Relaxed structures from a DFT study of the gas-phase ligand exchange Pt(acac)2 + AlI3 → Pt(acac)I + Al(acac)I2; acac: acetylacetonate

They can include metastable forms and fragments. Learned potentials proposed many of the starting structures.

The products' complex (1 Al, 10 C, 14 H, 3 I, 4 O and 1 Pt atoms, singlet), relaxed in ωB97X-D3(BJ):
33
pbc="F F F"
Pt 0.034 -0.365 1.903
C -3.655 -1.73 0.129
H -4.528 -1.203 -0.276
H -3.222 -2.379 -0.648
H -3.968 -2.38 0.96
C -2.588 -0.784 0.623
O -1.568 -1.358 1.117
C -2.777 0.605 0.495
H -3.718 0.938 0.057
C -1.868 1.604 0.88
C -2.225 3.055 0.672
H -1.425 3.545 0.097
H -3.186 3.18 0.156
H -2.27 3.551 1.654
O -0.719 1.433 1.405
C 4.451 0.64 -0.083
H 4.528 0.791 1.005
H 5.348 0.097 -0.415
H 4.385 1.613 -0.585
C 3.247 -0.209 -0.334
O 3.303 -1.402 0.151
C 2.148 0.27 -1.065
H 2.175 1.3 -1.417
C 1.025 -0.504 -1.364
C -0.118 0.059 -2.149
H 0.121 1.036 -2.587
H -0.978 0.169 -1.469
H -0.407 -0.653 -2.936
O 0.882 -1.737 -0.994
Al 1.954 -2.567 0.163
I 2.6 -4.812 -0.588
I 2.017 0.85 2.947
I 1 -2.655 2.499

The reactants' complex (1 Al, 10 C, 14 H, 3 I, 4 O and 1 Pt atoms, singlet), relaxed in ωB97X-D3(BJ):
33
pbc="F F F"
Pt 0.156 0.245 0.29
C 2.478 0.4 3.815
H 3.152 -0.321 4.294
H 3.022 1.335 3.613
H 1.651 0.642 4.501
C 1.904 -0.126 2.526
O 1.14 0.711 1.928
C 2.222 -1.422 2.095
H 2.87 -2.011 2.743
C 1.808 -2.023 0.896
C 2.217 -3.429 0.56
H 2.587 -3.468 -0.475
H 2.975 -3.82 1.25
H 1.315 -4.061 0.607
O 1.066 -1.477 0.012
C -2.008 3.897 -0.256
H -1.765 4.248 0.755
H -3.099 3.775 -0.352
H -1.691 4.638 -1.006
C -1.35 2.574 -0.52
O -0.805 2.009 0.455
C -1.392 2.058 -1.87
H -1.681 2.764 -2.649
C -1.218 0.761 -2.252
C -1.326 0.305 -3.67
H -2.124 -0.446 -3.764
H -0.382 -0.182 -3.957
H -1.539 1.144 -4.344
O -0.932 -0.217 -1.375
Al -1.977 -1.739 -1.045
I -1.957 -2.291 1.377
I -1.048 -3.506 -2.511
I -4.269 -0.969 -1.67

The products' complex (1 Al, 10 C, 14 H, 3 I, 4 O and 1 Pt atoms, singlet), relaxed in ωB97X-D3(BJ):
33
pbc="F F F"
Pt 1.74 0 -0.853
C 1.262 3.468 1.668
H 0.653 4.377 1.581
H 2.327 3.742 1.72
H 1.014 2.947 2.606
C 1.054 2.52 0.514
O 1.761 1.466 0.569
C 0.124 2.843 -0.492
H -0.394 3.797 -0.398
C -0.199 2.053 -1.608
C -1.228 2.545 -2.595
H -1.668 3.505 -2.297
H -2.021 1.788 -2.697
H -0.751 2.649 -3.581
O 0.285 0.911 -1.902
C -0.575 -4.381 -0.895
H -1.554 -4.242 -1.37
H 0.207 -4.414 -1.668
H -0.549 -5.333 -0.344
C -0.237 -3.267 0.041
O 0.864 -3.412 0.697
C -1.08 -2.155 0.197
H -1.979 -2.102 -0.415
C -0.829 -1.117 1.097
C -1.765 0.042 1.226
H -1.257 0.938 0.833
H -2.698 -0.115 0.671
H -1.979 0.222 2.29
O 0.208 -1.073 1.872
Al 1.604 -2.174 1.743
I 1.779 -1.816 -2.642
I 3.562 -1.166 0.508
I 2.317 -3.046 3.923

An intermediate (1 Al, 10 C, 14 H, 3 I, 4 O and 1 Pt atoms, singlet), relaxed in ωB97X-D3(BJ):
33
pbc="F F F"
Pt -0.352 0.855 -1.115
C 1.777 0.973 4.789
H 1.683 1.937 5.318
H 1.284 0.191 5.38
H 2.849 0.762 4.677
C 1.158 1.15 3.435
O 1.835 1.774 2.576
C -0.15 0.642 3.166
H -0.709 0.173 3.974
C -0.688 0.631 1.903
C -2 -0.002 1.579
H -2.513 -0.335 2.49
H -1.834 -0.858 0.909
H -2.624 0.727 1.039
O -0.04 1.19 0.891
C -0.619 -0.298 -5.176
H -1.579 0.189 -5.401
H -0.566 -1.266 -5.691
H 0.179 0.362 -5.549
C -0.476 -0.438 -3.683
O -0.557 0.675 -3.061
C -0.275 -1.707 -3.116
H -0.224 -2.549 -3.804
C -0.142 -1.991 -1.749
C 0.064 -3.414 -1.294
H 0.049 -4.125 -2.13
H -0.722 -3.682 -0.571
H 1.03 -3.484 -0.772
O -0.178 -1.137 -0.801
Al 1.16 2.625 1.027
I 3.207 2.396 -0.349
I 0.421 4.636 2.325
I -0.447 3.399 -1.215
